Calculated properties

Compound  Symmetry  Functional  Remark  Mixing enthalpy with respect to Fm3̄m BaPbHf₂O₆ and Fm3̄m BaPbZr₂O₆ [meV per atom]
cubic BaPbHfZrO₆  F4̄3m  SCAN  doubtful: it includes the strain energy of another functional's geometry  -0.442